{"compound": "Li₂CoIn", "space_group": "F4̄3m", "system": "without spin polarization", "method": "r²SCAN", "calculated VBM–CBM gap [eV]": 0.0}
{"compound": "NaAs₄O₆Br", "space_group": "P3̄1m", "method": "r2SCAN+rVV10", "ρ_calc [g/cm3]": 4.15, "energy above the convex hull of competing phases [meV per atom]": 32, "cohesive energy of the solid [eV atom⁻¹]": 4.03}
{"compound": "Hg₂WO₄", "space_group": "C2/c", "method": "r2SCAN+D4", "E_form [eV atom⁻¹]": -1.5, "observed": "Hg2WO4 (phase not stated): formation enthalpy -958 kJ/mol (298 K)"}
{"compound": "Ti₂O₃S", "space_group": "C2", "method": "r²SCAN", "volume [Å^3/atom]": 14}
{"compound": "Hg2InSe3I", "space_group": "P21", "method": "r²SCAN", "E_form [eV atom⁻¹]": -0.4}
{"compound": "Pd2ZnAl", "space_group": "Fm-3m", "method": "r²SCAN", "spectral width of the hyperbolic region [eV]": 0.00, "chroma C*": 30, "CIELAB L*": 84, "CIE a*": 5, "CIE 1976 colour parameter b*": 30, "lowest plasma energy ħω_p over all polarisations [eV]": 8.36}
{"compound": "Tc7CuSi13", "space_group": "Cc", "method": "HSE06", "calculated direct band gap [eV]": 0.91}
{"compound": "RhIr", "space_group": "C2/m", "method": "r²SCAN", "absorption length at 30.4 nm (TDDFT) [nm]": 12.5, "absorption length at 58.4 nm (TDDFT) [nm]": 3.5, "30.4 nm reflectivity calculated with time-dependent DFT [%]": 2.57, "58.4 nm reflectivity calculated with time-dependent DFT [%]": 30.9}
{"compound": "chalcopyrite LiAlTe₂", "system": "carriers: holes", "method": "a model fitted to full electron-phonon transport (PBEsol, on bands fitted to HSE06's, with spin-orbit coupling)", "peak directionally averaged thermoelectric power factor for holes, predicted by a model fit to full matrix elements [μW/(cm K²)]": 5.5}
{"compound": "TlI₃", "space_group": "R3̄m", "method": "HSE06", "calculated VBM–CBM gap [eV]": 1.4}
{"compound": "Ba₃TiS₅", "space_group": "Pnma", "method": "r2SCAN+rVV10", "ρ_calc [g/cm3]": 4.09, "energy above the convex hull of competing phases [meV per atom]": 10, "cohesive energy of the solid [eV atom⁻¹]": 5.21}
{"compound": "Ca₂Pd₂Al", "space_group": "Immm", "method": "r²SCAN", "ρ_calc [g/cm3]": 4.89, "energy above the convex hull of competing phases [meV per atom]": 12, "cohesive energy of the solid [eV atom⁻¹]": 3.97, "N(EF) [per eV per atom]": 0.41}
{"compound": "thiogallate-type Hg₂SnSe₄", "method": "DD-r2SCANH with spin-orbit coupling", "DD-r²SCANH direct–fundamental gap difference Eg,dir − Eg [eV]": 0.00}
{"compound": "PaSnN₃", "space_group": "R3c", "method": "optB86b-vdW", "net spin moment [Bohr magnetons per atom]": 0.0}
{"compound": "RbAlF₄", "space_group": "P4/mbm", "method": "r²SCAN", "high-frequency relative permittivity": 2.02, "min ω_opt(Γ) [cm-1]": 48, "wavenumber of the highest vibrational mode at the Brillouin zone center with TO–LO splitting [cm-1]": 777}
{"compound": "CaMnPH", "space_group": "P4/nmm", "method": "HSE06", "calculated VBM–CBM gap [eV]": 1.3}